DFT results

We ran r²SCAN on ScTlSnBr6 (P312, no. 149) (+0.75% uniaxial strain along [1-100]) and found that its mean transverse strain is -0.354 %.
When ordered Mg0.75Zn0.25O (R-3m, no. 166) (-1.5% uniaxial strain along [0001]) is calculated with r²SCAN, the mean transverse strain is 0.301 %.
When SrPdH6 (R-3m) (-2.25% uniaxial strain along [0001]) is calculated with r²SCAN, the mean transverse strain is 0.503 %.
When AuIrS2 (R-3m, no. 166) (+1% uniaxial strain along [0001]) is calculated with HSE06, the mean transverse strain is -0.366 %.
When NaLaVO4 (P4/nmm, no. 129) (-2.25% uniaxial strain along [001]) is calculated with r²SCAN (remark: not the ground state), the mean transverse strain is 0.829 %.
We ran HSE06 on ordered Ga0.6Al0.4P0.2As0.8 (R3m, no. 160) (-2.4% uniaxial strain along [11-20]) and found that its mean transverse strain is 0.542 %.
We ran r2SCAN+D3(BJ) on Mg3AlGaSe6 (R3m, no. 160) (+1.5% uniaxial strain along [1-100]) and found that its mean transverse strain is -0.488 %.
When BeZnS2 (P3m1, no. 156) (-1% uniaxial strain along [1-100]) is calculated with r²SCAN, the mean transverse strain is 0.249 %.
We ran HSE06 on Cs5AgCl4 (I4/mmm, no. 139) (+0.8% uniaxial strain along [001]) and found that its mean transverse strain is -0.126 %.
We ran HSE06 on ordered GaP0.25As0.5Sb0.25 (I-4, no. 82) (-3% uniaxial strain along [110]) and found that its mean transverse strain is 0.657 %.
We ran r2SCAN+D3(BJ) on 1T-TiSe2 (+1.2% uniaxial strain along [1-100]) and found that its mean transverse strain is -0.303 %.
We ran r²SCAN on HgHfCl6 (R-3, no. 148) (+1.5% uniaxial strain along [0001]) and found that its mean transverse strain is -0.504 %.
When ordered Mg0.5Zn0.5O (P4/mmm, no. 123) (-1% uniaxial strain along [110]) is calculated with r²SCAN, the mean transverse strain is 0.319 %.
When Nb3Co2Cu (P-3m1, no. 164) (+2% uniaxial strain along [11-20]) is calculated with r²SCAN, the mean transverse strain is -0.627 %.
We ran r²SCAN on CoCu5 (P4/mmm, no. 123) (+0.75% uniaxial strain along [001]) and found that its mean transverse strain is -0.275 %.
When YAl3O6 (R3, no. 146) (+1.5% uniaxial strain along [0001]) is calculated with r²SCAN, the mean transverse strain is -0.253 %.